According to PBEsol, NiO2 (I4/m) has a heat of formation of -0.74 eV/atom.